DFT results

We ran r²SCAN+D3(BJ) on monoclinic AsBrS (#11) and found that its ΔE$_{f}$ is -0.41 eV per atom. When monoclinic ordered Ga$_{0.5}$Al$_{0.5}$BAs$_{2}$ (#8) is calculated with SCAN (remark: doubtful: it includes the strain energy of another functional's geometry), the ΔE$_{f}$ is -0.14 eV per atom. When orthorhombic ordered BaHf$_{0.5}$Ti$_{0.5}$RhSb$_{2}$ (#21) is calculated with AM05, the ΔE$_{f}$ is -0.68 eV per atom. When monoclinic ordered Cs$_{0.5}$Rb$_{0.5}$GaS$_{2}$ (#5) is calculated with DFT (r2SCAN), the ΔE$_{f}$ is -1.25 eV per atom.